First-principles data

SnC2O6 (C222, No. 21) / PBEsol / atomic volume: 12.0 Å^3/atom
ZrTaSe2Te2 (P-6m2, No. 187) / PBE / density of electronic states g(E) within roughly 0.2 eV on either side of the Fermi level: 0.779 states/eV per atom
18R-zinc monosulfide, +0.5% (0001) biaxial strain / PBE / perpendicular strain ε⊥ along the (0001) normal: -0.299 %
AlB2N3 (P3m1, No. 156) / LDA (remark: doubtful: it includes the strain energy of another functional's geometry) / formation energy per atom: -1.31 eV/atom